[TASK] PbZr2GeS6Se2 [Cm], under biaxial strain of +1% in the (100) plane: calculated direct band gap = 1.305 eV